DFT results

formula & symmetry & case & method & electron work function [eV] \\
\hline
Sc$_{3}$Zr$_{2}$Co$_{2}$(001) slab & C2/m & 22.3 Å thick film & DFT-PBEsol & 2.77 \\